* TiF₂Cl₂ (Cmmm, no. 65), +1% biaxial strain parallel to (010), zero out-of-plane strain: r2SCAN+D3(BJ) average nearest-neighbor distance ⟨d_NN⟩ 2.066 angstrom, minimum first-shell distance around Ti 1.960 angstrom, longest Ti bond length in the first coordination shell 1.962 angstrom
* ReWMo₂O₁₂ (I4mm, no. 107), +2.4% uniaxial deformation along [001], cell otherwise fixed: MACE-MPA-0 (machine-learned potential) strain-induced change in total energy 3.092 meV per atom, axial stress under uniaxial loading (tensile positive) 2.615 GPa
* Ga3Al2N2As3 (R3m), -2.25% uniaxial strain along [0001]: MACE-MPA-0 (machine-learned potential) strain-induced change in total energy 4.184 meV per atom, axial stress under uniaxial loading (tensile positive) -3.240 GPa
* ordered Ge₀.₅Sn₀.₅TiO₃ (Fm3̄m, no. 225): r2SCAN theoretical band gap 1.53 eV